DFT results

Sr$_{3}$Ac$_{2}$N$_{4}$ (space group No. 12) by r2SCAN meta-GGA → absorption of a small sphere in water (400 to 700 nm) 13 μm²/μm³, absorption of a small sphere in water (700 to 1350 nm) 5.9 μm²/μm³
LaPt$_{2}$In$_{7}$ (space group No. 139) by r2SCAN meta-GGA → width of hyperbolic range 0.00 eV, mean interband ε2 from 800 to 2500 nm 37
portlandite Ca(OH)$_{2}$ by r²SCAN+rVV10 → hole mass (in the ab plane) 1.6 m_e, hole mass (along c) 3.7 m_e
NaTl(BF$_{4}$)$_{2}$ (space group No. 147) by r2SCAN meta-GGA → energy above hull 7 meV/atom, cohesive energy 4.88 eV/atom, density 3.73 g/cm³, formation energy with spin-orbit coupling -2.980 eV/atom
Ag$_{2}$RuO$_{2}$F$_{4}$ (space group No. 12) by r²SCAN+rVV10 → elastic constant (C44) 2.1 GPa, elastic constant (C55) 4.7 GPa, elastic constant (C66) 11.8 GPa, elastic constant (C15) 0.0 GPa, elastic constant (C25) -3.4 GPa, elastic constant (C35) -2.3 GPa
KNa$_{2}$PuCl$_{6}$ (space group No. 146) by r²SCAN+rVV10 → net magnetic moment 0.50 μB/atom
V$_{7}$Pt (space group No. 139) by r2SCAN meta-GGA (remark: metallic, and in good metals electrons carry most of the heat) → bulk over shear modulus 2.74, longitudinal sound speed 6.14 km/s, transverse sound speed 3.04 km/s, mean sound speed 3.41 km/s, Debye temperature 429 K, minimum lattice thermal conductivity 1.2 W/(m K)
Rb$_{3}$Ce$_{2}$PaS$_{6}$ (space group No. 12) by r²SCAN+rVV10 → mean Bader charge (Rb) 0.79 e, mean Bader charge (Ce) 1.81 e, mean Bader charge (Pa) 2.15 e, mean Bader charge (S) -1.35 e
C11H9CeN2O7 (space group P-1) by r²SCAN+rVV10 → elastic constant (C44) 6.4 GPa, elastic constant (C55) 25.5 GPa, elastic constant (C66) 6.2 GPa, elastic constant (C14) -2.8 GPa, elastic constant (C15) -3.8 GPa, elastic constant (C16) 0.3 GPa
LaCoRhAs$_{2}$ (space group No. 129) by r2SCAN meta-GGA → interband ε2 (0.5 eV) 68, interband ε2 (0.75 eV) 34, interband ε2 (1 eV) 24, interband ε2 (1.25 eV) 17, interband ε2 (1.5 eV) 14, interband ε2 (2 eV) 12
Sr$_{2}$AcUO$_{6}$ (space group No. 14) by r²SCAN+U → volume 16.9 Å³/atom
C$_{8}$H$_{4}$Br$_{6}$ (space group No. 14) by r²SCAN+rVV10 → energy above hull 214 meV/atom, cohesive energy 4.34 eV/atom, density 3.23 g/cm³